Calculated properties

NbCu4S4Cl [P21, #4] by r2SCAN+rVV10 => formation energy -0.7 eV/atom
OsY2C2 [Pnma, #62] by DFT-r2SCAN => formation energy -0.5 eV/atom
SnHgCa [P63/mmc, #194] by r2SCAN+rVV10 => formation energy -0.5 eV/atom
ScOs3B4 [Cmcm] by DFT-PBE => formation energy -0.4 eV/atom